First-principles data

amorphous phase of In-Ga-Zn-O with 3:2:1 cation stoichiometry, In atom (bonded to 6 O; 3.25 Å from the defect) at interstitial H (charge -1; as a hydroxyl; nearest metals Ga at 2.3 Å, Ga at 2.5 Å, In at 2.6 Å, In at 3.1 Å and In at 3.2 Å)
functional: LAK on r²SCAN geometries
remark: such values missed their lab check, which had only other elements; a learned potential made the glass; metals trap two of the electrons, and in HSE06 such forms are almost never as stable as charge +1; includes a lasting rearrangement of the glass
C_Q (e²qQ/h) of ¹¹⁵In: 248 MHz

indium zinc oxide (amorphous, 5 In per 1 Zn), In atom (bonded to 5 O; 3.70 Å from the defect) at an O vacancy (charge +2; the missing O was bonded to 3 In; nearest metals In at 2.3 Å, In at 2.4 Å, In at 2.4 Å, In at 3.2 Å and In at 3.5 Å)
functional: r2SCAN
remark: such values missed their lab check, which had only other elements; a learned potential made the glass
C_Q (e²qQ/h) of ¹¹⁵In: 205 MHz
quadrupole asymmetry parameter η: 0.29

amorphous In-Ga-Zn oxide (In:Ga:Zn = 2:1:3), In atom (bonded to 5 O; to 6 O without the defect; 2.53 Å from the defect) at an O vacancy holding one H (charge -1; as H on metal; the missing O was bonded to 3 In and 1 Zn; nearest metals In at 2.0 Å, Zn at 2.4 Å, In at 2.4 Å, In at 2.5 Å and Zn at 2.9 Å)
functional: r2SCAN
remark: such values missed their lab check, which had only other elements; a learned potential made the glass; metals trap two of the electrons, and in HSE06 such forms are almost never as stable as charge +1; includes a lasting rearrangement of the glass
C_Q (e²qQ/h) of ¹¹⁵In: 170 MHz
quadrupole asymmetry parameter η: 0.53

amorphous In-Ga-Zn oxide (In:Ga:Zn = 5:1:3), In atom (bonded to 6 O at 2.12 to 2.31 Å), defect-free, quenched sample 6
functional: HSE06 on r²SCAN geometries
remark: such values missed their lab check, which had only other elements; a learned potential made the glass; the sign means little, as η is near 1
C_Q (e²qQ/h) of ¹¹⁵In: 191 MHz

amorphous phase of In-Ga-Zn-O with 4:1:1 cation stoichiometry, In atom (bonded to 5 O; to 6 O without the defect; 2.89 Å from the defect) at an O vacancy holding one H (charge +1; as H on metal; the missing O was bonded to 3 In; nearest metals In at 2.1 Å, In at 2.2 Å, In at 2.9 Å, In at 3.7 Å and In at 3.7 Å)
functional: LAK on r²SCAN geometries
remark: such values missed their lab check, which had only other elements; a learned potential made the glass
C_Q (e²qQ/h) of ¹¹⁵In: -274 MHz

indium gallium oxide (amorphous, 3 In per 1 Ga), In atom (bonded to 5 O; 2.86 Å from the defect) at interstitial H (charge -1; as a hydroxyl; nearest metals Ga at 2.4 Å, In at 2.6 Å, In at 2.7 Å, In at 2.8 Å and In at 2.9 Å)
functional: HSE06 on r²SCAN geometries
remark: such values missed their lab check, which had only other elements; a learned potential made the glass; metals trap two of the electrons, and in HSE06 such forms are almost never as stable as charge +1; includes a lasting rearrangement of the glass
C_Q (e²qQ/h) of ¹¹⁵In: 404 MHz

indium zinc oxide (amorphous, 1 In per 2 Zn), In atom (bonded to 6 O; 3.85 Å from the defect) at an O vacancy with two H 4.3 Å away (charge 0; as two H on metals; the missing O was bonded to 4 In; the metals nearest to the vacant site are In at 2.2 Å, In at 2.7 Å, In at 2.7 Å, In at 2.9 Å and Zn at 3.0 Å)
functional: HSE06 on r²SCAN geometries
remark: such values missed their lab check, which had only other elements; a learned potential made the glass; includes a lasting rearrangement of the glass
C_Q (e²qQ/h) of ¹¹⁵In: 212 MHz

amorphous phase of In-Ga-Zn-O with 2:3:1 cation stoichiometry, In atom (bonded to 5 O; 3.42 Å from the defect) at an O vacancy holding two H (charge +2; as one H on metal and a hydroxyl; the missing O was bonded to 1 In and 2 Ga; nearest metals Ga at 1.9 Å, In at 2.1 Å, Ga at 2.5 Å, In at 3.1 Å and Ga at 3.5 Å)
functional: LAK on r²SCAN geometries
remark: such values missed their lab check, which had only other elements; a learned potential made the glass
C_Q (e²qQ/h) of ¹¹⁵In: 173 MHz

amorphous phase of In-Ga-Zn-O with 1:4:1 cation stoichiometry, In atom (bonded to 6 O; 3.59 Å from the defect) at interstitial H (charge -1; as a hydroxyl; nearest metals Ga at 2.5 Å, In at 2.7 Å, In at 2.8 Å, In at 3.2 Å and Ga at 3.2 Å)
functional: r2SCAN
remark: such values missed their lab check, which had only other elements; a learned potential made the glass; metals trap two of the electrons, and in HSE06 such forms are almost never as stable as charge +1
C_Q (e²qQ/h) of ¹¹⁵In: -181 MHz
quadrupole asymmetry parameter η: 0.62

amorphous-phase In2O3, In atom (bonded to 5 O at 2.10 to 2.22 Å), sample 6, generated by quenching, no defect introduced
functional: HSE06 on r²SCAN geometries
remark: such values missed their lab check, which had only other elements; a learned potential made the glass
C_Q (e²qQ/h) of ¹¹⁵In: 303 MHz

amorphous In-Ga-Zn oxide (In:Ga:Zn = 5:1:6), In atom (bonded to 6 O; 3.92 Å from the defect) at an O vacancy holding one H (charge +1; as H on metal; the missing O was bonded to 4 Zn; nearest metals Zn at 1.9 Å, Zn at 1.9 Å, Zn at 1.9 Å, Zn at 2.2 Å and Ga at 3.4 Å)
functional: HSE06 on r²SCAN geometries
remark: such values missed their lab check, which had only other elements; a learned potential made the glass; the sign means little, as η is near 1
C_Q (e²qQ/h) of ¹¹⁵In: -146 MHz

indium gallium oxide (amorphous, 2 In per 1 Ga), In atom (bonded to 5 O; to 6 O without the defect; 2.43 Å from the defect) at an O vacancy holding one H (charge -1; as H on metal; the missing O was bonded to 4 In; nearest metals In at 2.0 Å, In at 2.2 Å, In at 2.4 Å, In at 2.6 Å and Ga at 3.4 Å)
functional: LAK on r²SCAN geometries
remark: such values missed their lab check, which had only other elements; a learned potential made the glass; it may ionize in a larger cell; metals trap two of the electrons, and in HSE06 such forms are almost never as stable as charge +1; includes a lasting rearrangement of the glass
C_Q (e²qQ/h) of ¹¹⁵In: 110 MHz

amorphous In-Ga-Zn oxide (In:Ga:Zn = 3:1:1), In atom (bonded to 5 O; 3.57 Å from the defect) at an O vacancy holding two H (charge 0; as two H on metals; the missing O was bonded to 1 In and 2 Ga; nearest metals Ga at 2.0 Å, Ga at 2.2 Å, In at 2.7 Å, In at 3.4 Å and In at 3.6 Å)
functional: LAK on r²SCAN geometries
remark: such values missed their lab check, which had only other elements; a learned potential made the glass
C_Q (e²qQ/h) of ¹¹⁵In: 85 MHz

indium zinc oxide (amorphous, 2 In per 1 Zn), In atom (bonded to 5 O; 3.34 Å from the defect) at an O vacancy holding one H (charge +1; as H on metal; the missing O was bonded to 3 In; nearest metals In at 1.7 Å, In at 2.0 Å, In at 3.3 Å, Zn at 3.5 Å and In at 3.6 Å)
functional: r2SCAN
remark: such values missed their lab check, which had only other elements; a learned potential made the glass; includes a lasting rearrangement of the glass
C_Q (e²qQ/h) of ¹¹⁵In: -214 MHz
quadrupole asymmetry parameter η: 0.30

amorphous phase of In-Ga-Zn-O with 1:1:4 cation stoichiometry, In atom (bonded to 4 O; to 5 O without the defect; 2.14 Å from the defect) at an O vacancy (charge 0; the missing O was bonded to 1 In, 1 Ga and 2 Zn; nearest metals Ga at 1.6 Å, Zn at 1.7 Å, In at 2.1 Å, Zn at 2.6 Å and Ga at 3.3 Å)
functional: r2SCAN
remark: such values missed their lab check, which had only other elements; a learned potential made the glass
C_Q (e²qQ/h) of ¹¹⁵In: 226 MHz
quadrupole asymmetry parameter η: 0.60

indium gallium oxide (amorphous, 1 In per 2 Ga), In atom (neighbours O at 2.06, 2.15, 2.18, 2.19, 2.20 and 2.29 Å; nearest metal Ga at 3.00 Å; 3.15 Å from the defect) at interstitial H (charge +1; as a hydroxyl; nearest metals Ga at 2.5 Å, Ga at 2.6 Å, Ga at 2.8 Å, Ga at 2.9 Å and In at 3.1 Å)
functional: r2SCAN
remark: such values missed their lab check, which had only other elements; a learned potential made the glass; includes a lasting rearrangement of the glass
C_Q (e²qQ/h) of ¹¹⁵In: 199 MHz
quadrupole asymmetry parameter η: 0.49

indium zinc oxide (amorphous, 1 In per 1 Zn), In atom (bonded to 6 O; 3.80 Å from the defect) at an O vacancy (charge 0; the missing O was bonded to 2 In and 2 Zn; nearest metals In at 1.7 Å, In at 2.0 Å, Zn at 2.1 Å, Zn at 2.5 Å and In at 3.6 Å)
functional: r2SCAN
remark: such values missed their lab check, which had only other elements; a learned potential made the glass
C_Q (e²qQ/h) of ¹¹⁵In: -190 MHz
quadrupole asymmetry parameter η: 0.77

amorphous In-Zn oxide (In:Zn = 1:5), In atom (bonded to 5 O; 2.50 Å from the defect) at interstitial H (charge +1; as a hydroxyl; nearest metals In at 2.5 Å, Zn at 2.5 Å, Zn at 2.6 Å, Zn at 2.8 Å and Zn at 2.8 Å)
functional: LAK on r²SCAN geometries
remark: such values missed their lab check, which had only other elements; a learned potential made the glass; includes a lasting rearrangement of the glass
C_Q (e²qQ/h) of ¹¹⁵In: 232 MHz

indium gallium oxide (amorphous, 1 In per 1 Ga), In atom (bonded to 7 O; to 6 O without the defect; 3.56 Å from the defect) at an O vacancy with one H 3.2 Å away (charge -1; as H on metal; the missing O was bonded to 3 In and 1 Ga; the metals nearest to the vacant site are Ga at 1.7 Å, In at 1.8 Å, In at 2.5 Å, Ga at 3.6 Å and Ga at 3.7 Å)
functional: r2SCAN
remark: such values missed their lab check, which had only other elements; a learned potential made the glass; metals trap two of the electrons, and in HSE06 such forms are almost never as stable as charge +1
C_Q (e²qQ/h) of ¹¹⁵In: 221 MHz
quadrupole asymmetry parameter η: 0.67

InGaZnO4 quenched into the amorphous state at 270 K ps⁻¹, In atom (bonded to 5 O; 3.90 Å from the defect) at an O vacancy with one H 2.1 Å away (charge -1; as H on metal; the missing O was bonded to 1 Ga and 3 Zn; the metals nearest to the vacant site are Ga at 1.7 Å, Zn at 1.8 Å, Zn at 2.0 Å, Zn at 2.6 Å and Zn at 2.7 Å)
functional: r2SCAN
remark: such values missed their lab check, which had only other elements; a learned potential made the glass; it may ionize in a larger cell; metals trap two of the electrons, and in HSE06 such forms are almost never as stable as charge +1; includes a lasting rearrangement of the glass; the sign means little, as η is near 1
C_Q (e²qQ/h) of ¹¹⁵In: -235 MHz
quadrupole asymmetry parameter η: 0.90

amorphous phase of In-Ga-Zn-O with 3:1:2 cation stoichiometry, In atom (bonded to 5 O; 3.44 Å from the defect) at interstitial H (charge +1; as a hydroxyl; nearest metals In at 2.4 Å, In at 2.4 Å, Ga at 2.4 Å, Zn at 2.6 Å and Zn at 3.2 Å)
functional: HSE06 on r²SCAN geometries
remark: such values missed their lab check, which had only other elements; a learned potential made the glass
C_Q (e²qQ/h) of ¹¹⁵In: 118 MHz